First-principles data

crystal & space group & method & formation energy per atom [eV per atom] \\
\hline
tetragonal Sc$_5$Si$_4$N$_5$ & P4/mmm, no. 123 & r2SCAN meta-GGA & -1.37 \\
triclinic Cs$_2$RuIr$_3$SiAs$_3$ & P1, no. 1 & r2SCAN meta-GGA & -0.56 \\